| compound | space group | method | result |
|---|---|---|---|
| C28H18Eu2N4O16S2 | P-1 | r2SCAN+rVV10 | distance between the nearest hydrogen and oxygen atoms 0.98 angstrom; distance between the nearest nitrogen and hydrogen atoms 1.03 angstrom; distance between the nearest hydrogen and carbon atoms 1.08 angstrom; distance between the nearest carbon and oxygen atoms 1.26 angstrom; distance between the nearest nitrogen and carbon atoms 1.32 angstrom; shortest C–C distance 1.37 angstrom |
| LiAgPd2F8 | Cmmm | r2SCAN | distance between the nearest palladium and fluorine atoms 1.94 angstrom; distance between the nearest lithium and fluorine atoms 2.09 angstrom; distance between the nearest silver and fluorine atoms 2.29 angstrom |
| IrTe2S6 | C2/m | r2SCAN+rVV10 | distance between the nearest iridium and sulfur atoms 2.34 angstrom; distance between the nearest tellurium and sulfur atoms 2.52 angstrom |
| intermetallic SrLaAg2 | Amm2 | r2SCAN | shortest Ag–Ag distance 3.02 angstrom; distance between the nearest lanthanum and silver atoms 3.19 angstrom; distance between the nearest strontium and silver atoms 3.27 angstrom |
| double perovskite Rb2LiYBr6 | - | r2SCAN+rVV10 | distance between the nearest lithium and bromine atoms 2.67 angstrom; distance between the nearest yttrium and bromine atoms 2.76 angstrom; distance between the nearest rubidium and bromine atoms 3.84 angstrom |
| intermetallic Zr6Fe5Co | Immm | r2SCAN | distance between the nearest zirconium and iron atoms 2.75 angstrom; distance between the nearest zirconium and cobalt atoms 2.77 angstrom |
| magnesium zirconium sulfide (MgZr2S4) | P2/m | r2SCAN | distance between the nearest zirconium and sulfur atoms 2.58 angstrom; distance between the nearest magnesium and sulfur atoms 2.59 angstrom |
| LaCeBeN3 | P21/m | r2SCAN | distance between the nearest beryllium and nitrogen atoms 1.68 angstrom; distance between the nearest cerium and nitrogen atoms 2.33 angstrom; distance between the nearest lanthanum and nitrogen atoms 2.53 angstrom |
| Ni6BAs2 | P-62m | r2SCAN | distance between the nearest nickel and boron atoms 2.13 angstrom; distance between the nearest nickel and arsenic atoms 2.32 angstrom |
| CaSbF5 | Cc | r2SCAN | distance between the nearest antimony and fluorine atoms 1.99 angstrom; distance between the nearest calcium and fluorine atoms 2.23 angstrom |
| Pu2BrCl5 | Pm | r2SCAN+rVV10 | distance between the nearest plutonium and chlorine atoms 2.86 angstrom; distance between the nearest plutonium and bromine atoms 3.02 angstrom |
| C7H9BrCuN | C2/c | r2SCAN+rVV10 | distance between the nearest hydrogen and carbon atoms 1.08 angstrom; distance between the nearest nitrogen and carbon atoms 1.34 angstrom; shortest C–C distance 1.39 angstrom; distance between the nearest nitrogen and copper atoms 1.97 angstrom; distance between the nearest copper and bromine atoms 2.45 angstrom |
| Ba3Ag2 | I4/mmm | r2SCAN+rVV10 | distance between the nearest barium and silver atoms 3.46 angstrom |
| lanthanum tungsten silicide (La2W3Si4) | P2_1/c | r2SCAN | distance between the nearest tungsten and silicon atoms 2.53 angstrom; distance between the nearest lanthanum and silicon atoms 2.92 angstrom |
| intermetallic Ti4CuAu | P4/mmm | r2SCAN | distance between the nearest titanium and copper atoms 2.69 angstrom; shortest Ti–Ti distance 2.81 angstrom; distance between the nearest titanium and gold atoms 2.85 angstrom |
| yttrium zirconium phosphide (Y3ZrP4) | Cmmm | r2SCAN | distance between the nearest zirconium and phosphorus atoms 2.71 angstrom; distance between the nearest yttrium and phosphorus atoms 2.78 angstrom |
| intermetallic HfBi2 | Pnnm | r2SCAN+rVV10 | distance between the nearest hafnium and bismuth atoms 3.03 angstrom |
| intermetallic Mg5Rh2 | P6_3/mmc | r2SCAN | distance between the nearest magnesium and rhodium atoms 2.58 angstrom |
| Y3Ni8Rh | R-3m | r2SCAN | shortest Ni–Ni distance 2.41 angstrom; distance between the nearest nickel and rhodium atoms 2.61 angstrom; distance between the nearest yttrium and nickel atoms 2.84 angstrom |
| strontium gallium germanide (Sr4Ga3Ge) | Pmm2 | r2SCAN | shortest Ga–Ga distance 2.57 angstrom; distance between the nearest gallium and germanium atoms 2.67 angstrom; distance between the nearest strontium and germanium atoms 3.33 angstrom; distance between the nearest strontium and gallium atoms 3.34 angstrom |
| C15H18FeLiN | P-1 | r2SCAN+rVV10 | distance between the nearest carbon and hydrogen atoms 1.08 angstrom; shortest C–C distance 1.43 angstrom; distance between the nearest carbon and nitrogen atoms 1.46 angstrom; distance between the nearest iron and carbon atoms 1.99 angstrom; distance between the nearest lithium and nitrogen atoms 2.06 angstrom |
| La3NpO6Cl3 | P63/m | r2SCAN+U | distance between the nearest neptunium and oxygen atoms 2.08 angstrom; distance between the nearest lanthanum and oxygen atoms 2.45 angstrom; distance between the nearest lanthanum and chlorine atoms 3.06 angstrom |
| cesium plutonium ruthenium oxide (CsPuRuO6) | P-1 | r2SCAN | distance between the nearest ruthenium and oxygen atoms 1.87 angstrom; distance between the nearest plutonium and oxygen atoms 1.95 angstrom; distance between the nearest cesium and oxygen atoms 3.25 angstrom |
| SrLa2Se3 | Immm | r2SCAN+rVV10 | distance between the nearest lanthanum and selenium atoms 3.05 angstrom; distance between the nearest strontium and selenium atoms 3.06 angstrom |